DFT results

When the gas-phase abstraction Nb((CH3)3CN)(N(CH3)2)3 + OH → Nb((CH3)3CN)(CH3NCH2)(N(CH3)2)2 + H2O is calculated with ωB97X-D3(BJ), the Hirshfeld charge on the Nb in the first product is 0.78 e, the O-H distance (new bond in the second product) is 0.96 Å, the O-H Mayer bond order (new bond in the second product) is 1.00 and the Hirshfeld charge on the O in the second product is -0.33 e.